Computed values

| crystal | symmetry | case | theory | result |
|---|---|---|---|---|
| tetragonal SnGeO4(001) | #113 | d_slab = 18.3 Å | DFT (PBEsol) | ionization potential (IP) 5.83 eV |
| LuGe2NbO8 | I-4m2 | - | SevenNet-l3i5 (machine-learned potential) | C44 70.04 GPa; largest normal-mode wavenumber at the simulation cell's Brillouin-zone center 854.1 cm^-1; ν_VRH 0.320; longitudinal wave velocity of the polycrystalline aggregate 6.823 km/s; transverse wave speed c_T in a polycrystalline solid 3.510 km/s; elastic Debye temperature θ_D 510.9 K |
| hexagonal diamond silicon(0001) | - | film thickness: 9.5 Å, termination: H | DFT (PBEsol) | ionization potential (IP) 4.49 eV |
| trigonal Pb3C2Ge(11-20) | #156 | d_slab = 8.0 Å | DFT (PBE) | ionization potential (IP) 4.21 eV |